First-principles data

## CoCl₂(10-14) plus one CoCl₂ unit, reaction Co(THF)2* + 2 Cl* → CoCl2(THF)2(g) at the added Co atom (originally bonded to 4 Cl), surface unit cell of 1.49 nm²
HSE06-D3(BJ)//r²SCAN+rVV10 results
remark: not checked against measurements
etch product desorption energy: 1.58 eV

## bixbyite In2O3 in Ia-3, Ti on In's site next to interstitial O, charge +2, spin 1/2, on the In site with 6 O at a mean 2.19 Å, about C1 symmetry, nucleus: O with 1 O at 1.31 Å, 1 Ti at 2.13 Å and 1 In at 2.27 Å, part of the defect and with the most spin
DD-PBE0 on HSE06 geometries results
a_iso(¹⁷O): -44.4 MHz
¹⁷O dipolar hyperfine coupling T (A∥ = a_iso + 2T): -93.5 MHz
net unpaired spin inside the atomic Voronoi polyhedron: 0.529 electrons

## alpha-Al2O3 in R-3c, Co on Al's site, charge +1, spin 1/2, about C3 symmetry, nucleus: Al with 6 O at 1.83 to 2.01 Å, 2.64 Å from the atom with the most spin
DD-PBE0 on HSE06 geometries results
²⁷Al quadrupolar coupling constant: 4.61 MHz
net unpaired spin inside the atomic Voronoi polyhedron: 0.002 electrons

## one C atom on free-standing graphene with a four-atom hole (one C and its three neighbours)
r²SCAN+rVV10 results
remark: r2SCAN+rVV10 missed the one such barrier measured; the atom falls into the opening, which then holds it; leaving the opening costs more; changing places with one of the sheet's atoms may be far easier
penetration barrier through the sheet from the landing site: 0.00 eV

## tetragonal AlTi in P4/mmm, no. 123, isolated [100] wire in vacuum, 1.01 nm in diameter,, Al₁₀Ti₁₀ repeat unit of 20 atoms, indices of the 4-atom cell
r²SCAN results
N_broken/N_bulk for bonds no longer than 3.37 Å in the ideal cut: 28 %
fraction of atoms with CN < CN_bulk in the ideal bulk-truncated structure: 80 %

## the reaction 1/2 [CoCl2]2(g) + 22/3 SiH2Cl2(g) → CoSi2(s) + 2/3 SiCl4(g) + 14/3 SiHCl3(g) + 5 H2(g)
ωB97M-V with measured sublimation enthalpies and rev-vdW-DF2's formation energy of the solid results
remark: this method missed its lab check
enthalpy of reaction at 298 K: -3.78 eV

## Al4Sb3As in P-43m, interstitial H, an ordered alloy
DD-RSH-CAM results
remark: a lower state may be missing; this method missed its lab check
maximum stable charge state: 1 e
minimum stable charge state: -1 e

## 2×1-reconstructed Si(100) slab with both atoms of every dimer singly H-terminated, Sb atom (in C4H10O2Sb; bonded to 2 O, and to Si of the surface) of the adsorbed product of the step Si-H* + Sb(OEt)3 → Si-Sb(OEt)2* + EtOH, θ = 0.85 nm⁻²
r²SCAN+rVV10 results
remark: the product may have lower forms
d_min(Sb–O): 1.97 Å
distance from Sb to its farthest bonded O neighbor: 1.98 Å
distance from adsorbate Sb to the bonded surface Si atom: 2.62 Å
vertical distance above the highest heavy atom of the adsorbate-free surface: 2.3 Å

## aqueous cleavage of the Si-O bond of Si(OH)3-OPO(OH)2 (a cluster model of phosphosilicate glass) by HF with HCl, 1 M pre-complexed etchant, +3 explicit H2O, associative route, alternative to the lowest route found
PBE0-D3(BJ)/SMD//B3LYP-D4 results
remark: this method missed its lab check
ΔG‡(25 °C, largest rise from reactants or any earlier minimum): 52.1 kJ/mol

## baddeleyite (ZrO₂), Sr_Zr defect, charge -1, spin 1/2, about C1 symmetry, nucleus: Zr with 7 O at 2.05 to 2.26 Å, 6.83 Å from the atom with the most spin
DD-PBE0 on HSE06 geometries results
remark: this charge is never the stable one
C_Q(⁹¹Zr): -22.1 MHz
net unpaired spin inside the atomic Voronoi polyhedron: 0.000 electrons

## α-cristobalite SiO2(101) with 4.9 single silanols per nm², band of the Ta-O stretch of OH bonded to Ta (mixed with the bend of OH bonded to Ta; the higher in wavenumber of 2 such; one mode per cell) at the reacting site before the step Ta-O-H* + HfCl4 → Ta-O-HfCl3* + HCl (earlier: TaCl5 binds at O-H and loses Cl as HCl, then H2O replaces the grafted group's Cl with OH, releasing HCl (four times)), 1.6 nm² cell
PBEsol results
remark: not checked against measurements
infrared intensity I_⊥ (per cell, field perpendicular to the surface plane): 39 km/mol

## cubic GaSb in F-43m, no. 216, relaxed (111)[11-2] shear, constant hydrostatic P = 4 GPa, stress and strain measured from the pressurized state
r²SCAN results
strain perpendicular to the slip plane at a shear strain of 21%: 0.0 %
strain perpendicular to the slip plane at a shear strain of 24.5%: -0.3 %
strain perpendicular to the slip plane at a shear strain of 26.3%: -0.4 %
strain perpendicular to the slip plane at a shear strain of 28%: -0.5 %
strain perpendicular to the slip plane at a shear strain of 29.8%: -0.7 %
strain perpendicular to the slip plane at a shear strain of 31.5%: -0.9 %